First-principles data

According to GGA-PBEsol, HfNi₆Sn [P4/mmm, No. 123] has an energy of formation of -0.4 eV per atom.
At the SOGGA level, Ge8SnSi [Cm] (remark: doubtful: it includes the strain energy of another functional's geometry) shows an energy of formation of 0.0 eV per atom.
According to PET-MAD-S 1.6 (machine-learned potential), VTa₂Mo [P4/mmm, No. 123] has an energy of formation of -0.1 eV per atom.
At the PET-OMat-S (machine-learned potential) level, Ga2Al2AsBi3 [P3m1] shows an energy of formation of 0.0 eV per atom.